spinel Co2TiO4 (Fd-3m): calculated and measured properties

### Lattice constant a
| source | value | notes |
|---|---|---|
| DFT-PBEsol | 8.307 Å | calculated |
| measured | 8.445 Å | spinel |
| measured | 8.44 Å | H1_1 (spinel type), diffraction |
| measured | 8.42 Å | spinel |
| measured | 8.446 Å | spinel |

### Transverse speed of sound
| source | value | notes |
|---|---|---|
| DFT-PBEsol | 3.134 km/s | calculated |
| PET-OMat-S (machine-learned potential) | 3.433 km/s | calculated |
| measured | 3.56 km/s | spinel, polycrystal |

### Density
| source | value | notes |
|---|---|---|
| DFT-PBEsol | 5.324 g/cm³ | calculated |
| DFT-HSE06 | 5.1 g/cm³ | calculated |
| r2SCAN+rVV10 | 5.18 g/cm³ | calculated |
| r2SCAN+U | 5.06 g/cm³ | calculated |
| DFT-r2SCAN | 5.14 g/cm³ | calculated |
| r2SCAN+U+rVV10 | 5.1 g/cm³ | calculated |
| measured | 5.1 g/cm³ | - |
| measured | 5.07 g/cm³ | spinel, X-ray density |
| measured | 5.12 g/cm³ | spinel, X-ray density |

### Formation energy
| source | value | notes |
|---|---|---|
| r2SCAN+U | -2.128 eV/atom | calculated |
| r2SCAN+rVV10 | -2.085 eV/atom | calculated |
| DFT-r2SCAN | -2.059 eV/atom | calculated |
| r2SCAN+U+rVV10 | -2.114 eV/atom | calculated |
| DFT-PBEsol | -1.728 eV/atom | calculated |
| DFT-HSE06 | -2.227 eV/atom | calculated |
| measured | -1447 kJ/mol, or -2.1428 eV/atom | formation enthalpy, 298 K |

### Longitudinal speed of sound
| source | value | notes |
|---|---|---|
| PET-OMat-S (machine-learned potential) | 6.964 km/s | calculated |
| DFT-PBEsol | 7.126 km/s | calculated |
| measured | 6.97 km/s | spinel, polycrystal |